Computed values

Al1 Ca2 O4 (I4/mmm, #139) by rMS-RPBEl → DOS within ~0.2 eV of E_F 0.887 states/eV per atom
Ag3 C6 Co1 P6 (P-31m, #162) by PET-OMat-S (machine-learned potential) (remark: doubtful: it relaxed to a cell whose proportions differ from the given one's by over 8%) → frequency of the lowest Γ-point optical mode (negative values denote imaginary frequencies) -59.75 cm⁻¹
Al1 Nb1 W1 (Imma, #74) by HSE06 → DOS within ~0.2 eV of E_F 0.485 states/eV per atom
ordered Rb0.6Li0.4I (Immm, #71) by HSEsol → calculated E_g (direct) 4.351 eV
lead hafnium oxide (PbHfO3) (Ima2, #46) by SCAN+rVV10 → formation enthalpy -2.79 eV atom⁻¹
Pb1 Rh2 Sn3 (Fmm2, #42) by PBEsol+DMFT → largest paramagnetic-state d-shell local moment at long times 0.041 μ_B, largest instantaneous d-shell moment m_inst 1.156 μ_B, quasiparticle mass renormalization 1.068
BaZnSi (P-6m2) by r2SCAN → formation enthalpy -0.46 eV atom⁻¹
Lu1 Na2 S3 Sc1 Se1 (Pm, #6) by PBE0 → calculated bandgap 3.42 eV